PBEsol gives HgCoC4N4Se4 (I-4) (+1.6% biaxial strain in the (001) plane) (remark: doubtful: it relaxed to a cell whose proportions differ from the given one's by over 8%) a hole conductivity effective mass (directional harmonic mean) of 1.959 mₑ, a largest atomic spin magnetic moment of 2.255 Bohr magnetons, an E_strain of 0.577 meV atom⁻¹ and a ⟨σ_∥⟩ (tension positive) of 0.274 GPa.
r2SCAN predicts that AgYSi (#194) has a mean density of states in a window of roughly ±0.2 eV centred on E_F of 0.319 states/eV per atom, an arithmetic mean of the Voigt and Reuss shear moduli of 52.27 GPa, a Young's modulus (Voigt–Reuss–Hill average) of 131.9 GPa, an elastic stiffness constant C11 of 192.1 GPa, an elastic stiffness constant C12 of 72.91 GPa and an elastic stiffness constant C13 of 56.00 GPa.
PBEsol gives ZrNbSi2Bi2 (#99) (remark: without LO-TO splitting) a top zone-centre optical mode of 330 cm⁻¹.
HSE06+D3(BJ) gives Hf2SnS4Se2 (P3m1) a computed bandgap energy of 1.30 eV.